| Compound | Symmetry | Case | Functional | Remark | Result | experimental value |
|---|---|---|---|---|---|---|
| tetragonal Zr5Te4 | I4/m | Zr-site vanadium (12-fold site), substitution level 1/15 | HSE03 | - | DOS within ~0.4 eV of EF 0.515 states/eV per atom | - |
| HfTl2Ga | Fmmm | - | rev-vdW-DF2 | - | DOS within ~0.4 eV of EF 0.390 states/eV per atom | - |
| monoclinic Ca3Cu7Zn2 | C2/m | Va_Cu^{0} (6-fold site), periodic cell with 36 atoms | HISS | - | DOS within ~0.4 eV of EF 0.345 states/eV per atom | - |
| orthorhombic ScTiNi(001) | Pnma | 11.0 Å thick film | vdW-DF2 | - | work function φ 3.40 eV | - |
| rhombohedral Sr3ZnN | R-3m | Mg_Zn, substitution level 1/7 | r²SCAN+rVV10 | - | DOS within ~0.4 eV of EF 0.710 states/eV per atom | - |
| RhCoNi2Ag2 | P1 | - | HSE12s | - | computed energy gap 0.00 eV | - |
| tetragonal MoFePtNi | I-4m2 | - | DFT (PBEsol) | - | lowest q = 0 optical phonon frequency ν_opt (minus sign if imaginary) 143.3 cm-1 | - |
| trigonal Ni2Au3CuSn6 | P-3m1 | Cu_Au^{0} (next to 1 Cu, 1 Ni and 6 Sn), 36 atoms per supercell, pure elements as reference | AM05 | doubtful: it includes the strain energy of another functional's geometry | defect formation enthalpy ΔHf 0.56 eV | - |
| orthorhombic In4NP2As | Amm2 | Va_As^{0}, 32 atoms per supercell, pure elements as reference | DFT (PBEsol) | - | defect formation enthalpy ΔHf 0.77 eV | - |
| scheelite lutetium orthovanadate | - | - | mTASK | - | computed energy gap 3.64 eV | LuVO4 (I41/amd): band gap = 3.8 eV (single crystal) |
| rhombohedral Ti2Ru3Sb2(11-20) | R3m | 8.7 Å thick film | SevenNet-0 (machine-learned potential) | - | surface energy per unit area 1.00 J/m^2 | - |
| Zr2In | C2/m | - | optB88-vdW | doubtful: it includes the strain energy of another functional's geometry | formation energy from the elements -0.22 eV atom⁻¹ | - |